amorphous Si3N4 film surface with NH2 and NH site densities of 4.3 and 4.3 nm⁻², respectively, reaction pyrrole → NC4H4* + H* (by N-H scission, opening one of the surface's Si-N bonds), 1.16 nm² slab cell, gas phase at 10 Pa by transition-state theory on r²SCAN+rVV10 (remark: this method missed its lab check on sticking probabilities; a lower path may exist; its edge-sharing tetrahedra may be unusually reactive; one patch of a glass that a learned potential made; the slab has a lower form) => activation energy of the reaction from the adsorbed state, from the local Arrhenius slope at 250 °C 1.44 eV, log10 of the forward prefactor in s⁻¹ at 250 °C, with the adsorbed state as the initial state 12.6, log k (base 10, k in s⁻¹) for the surface reaction from the adsorbed state at 250 °C -1.3, log10 of the reverse rate constant in s⁻¹ at 250 °C 0.5, base-10 logarithm of the per-site forward rate in s⁻¹ at 250 °C, assuming no reverse reaction -6.4
methylated a-SiO2 slab modeling SiOCH, bearing 2.8 Si-CH3 groups and 1.4 OH groups per nm², reaction O-H* + RuCp2 → O-Ru(C5H5)* + CpH (RuCp2 = bis(cyclopentadienyl)ruthenium) at a full inhibitor layer of acetic acid (bound by AcOH + OH* → C2H3O2* + H2O; 0.7 per nm²), 1.45 nm² slab cell, gas phase at 10 Pa by transition-state theory on ωB97M-V//r²SCAN+rVV10 (remark: not checked against measurements; one patch of a glass that a learned potential made; the slab may have a lower form; with estimated vibrations) => activation energy of the reaction from the adsorbed state, from the local Arrhenius slope at 250 °C 2.75 eV, log k (base 10, k in s⁻¹) for the surface reaction from the adsorbed state at 250 °C -14.5, log10 of the reverse rate constant in s⁻¹ at 250 °C 6.0, Arrhenius-form activation energy for release of the gaseous product from the surface at 250 °C 1.15 eV, log10[k_des(product) (s⁻¹)] at 250 °C 7.5, log10 of the reactive sticking coefficient at 250 °C -25.8
TiN(111), with a full layer of O in the places of the next N, and H on one O in three, reaction O-H* + butanal → O-(butanal·H)*, 0.93 nm² cell, gas at 10 Pa by transition-state theory on rev-vdW-DF2//r²SCAN+rVV10 (remark: this method missed its lab check on sticking probabilities) => activation energy of the reaction from the adsorbed state, from the local Arrhenius slope at 250 °C 0.32 eV, log k (base 10, k in s⁻¹) for the surface reaction from the adsorbed state at 250 °C 8.5, log10 of the reverse rate constant in s⁻¹ at 250 °C 10.5, base-10 logarithm of the per-site forward rate in s⁻¹ at 250 °C, assuming no reverse reaction 1.3
bare (110) face of tungsten, reaction [C2H5S]* + MoCl5 → Cl* + [C2H5S]MoCl4 at a full inhibitor layer of ethanethiol (bound by EtSH → C2H5S* + ½ H2; 6.1 per nm²), 1.48 nm² slab cell, gas phase at 10 Pa by transition-state theory on optB88-vdW//r²SCAN+rVV10 (remark: not checked against measurements; each molecule is taken to wait as the bound ion; the adsorbed precursor is ionized, so this holds only at about one per cell; with estimated vibrations) => activation energy of the reaction from the adsorbed state, from the local Arrhenius slope at 400 °C 2.30 eV, log k (base 10, k in s⁻¹) for the surface reaction from the adsorbed state at 400 °C -5.9
Cu native-oxide surrogate, Cu2O(100) with 5.6 bridging OH per square nanometer, reaction O-H* + HfCl4 → O-HfCl3* + HCl at a full inhibitor layer of acetylacetone (enol) (bound by Hacac + OH* → C5H7O2* + H2O; 2.8 per nm²), 1.43 nm² slab cell, gas phase at 10 Pa by transition-state theory on r²SCAN+rVV10 (remark: not checked against measurements; with estimated vibrations) => activation energy of the reaction from the adsorbed state, from the local Arrhenius slope at 250 °C 0.60 eV, log10 of the forward prefactor in s⁻¹ at 250 °C, with the adsorbed state as the initial state 11.9, log k (base 10, k in s⁻¹) for the surface reaction from the adsorbed state at 250 °C 6.2, log10 of the reverse rate constant in s⁻¹ at 250 °C 11.1, log10 of the reactive sticking coefficient at 250 °C -8.2
bare (0001) face of ruthenium, reaction [S]* + HfCp(NMe2)3 → NMe2* + [S]Hf(C5H5)(NMe2)2* (HfCp(NMe2)3 = (cyclopentadienyl)tris(dimethylamido)hafnium) at a full inhibitor layer of benzenethiol (bound by PhSH → C6H5* + S* + ½ H2; 1.9 per nm²), 1.57 nm² slab cell, gas phase at 10 Pa by transition-state theory on optB88-vdW//r²SCAN+rVV10 (remark: not checked against measurements; from a constrained structure, not a true saddle; with estimated vibrations) => activation energy of the reaction from the adsorbed state, from the local Arrhenius slope at 250 °C 1.56 eV, log k (base 10, k in s⁻¹) for the surface reaction from the adsorbed state at 250 °C -6.7, log10 of the reverse rate constant in s⁻¹ at 250 °C 2.0, base-10 logarithm of the per-site forward rate in s⁻¹ at 250 °C, assuming no reverse reaction -12.6
amorphous Al2O3 film surface with an areal OH density of 7.2/nm², reaction O-H* + MoO2Cl2 → O-MoO2Cl* + HCl at a full inhibitor layer of isopropanol (bound by iPrOH + OH* → C3H7O* + H2O; 3.6 per nm²), 1.11 nm² slab cell, gas phase at 10 Pa by transition-state theory on ωB97M-V//r²SCAN+rVV10 (remark: not checked against measurements; one patch of a glass that a learned potential made; the slab has a lower form; with estimated vibrations) => activation energy of the reaction from the adsorbed state, from the local Arrhenius slope at 400 °C 0.70 eV, log k (base 10, k in s⁻¹) for the surface reaction from the adsorbed state at 400 °C 8.0, log10 of the reverse rate constant in s⁻¹ at 400 °C 11.3, log10 of the reactive sticking coefficient at 400 °C -5.6
bare (111) face of copper, reaction [C6H5S]* + HfCp(NMe2)3 → NMe2* + [C6H5S]Hf(C5H5)(NMe2)2 (HfCp(NMe2)3 = (cyclopentadienyl)tris(dimethylamido)hafnium) at a full inhibitor layer of benzenethiol (bound by PhSH → C6H5S* + ½ H2; 5.4 per nm²), less one molecule per cell,, 1.48 nm² slab cell, gas phase at 10 Pa by transition-state theory on r²SCAN+rVV10 (remark: not checked against measurements; a higher saddle may lie on the way; a surface atom is drawn up, over an unknown barrier; an inhibitor lifts off the surface, over an unknown barrier; from a constrained structure, not a true saddle; with estimated vibrations) => activation energy of the reaction from the adsorbed state, from the local Arrhenius slope at 250 °C 2.14 eV, log10 of the forward prefactor in s⁻¹ at 250 °C, with the adsorbed state as the initial state 12.7, log k (base 10, k in s⁻¹) for the surface reaction from the adsorbed state at 250 °C -7.9, log10 of the reverse rate constant in s⁻¹ at 250 °C 12.7, log10 of the reactive sticking coefficient at 250 °C -28.5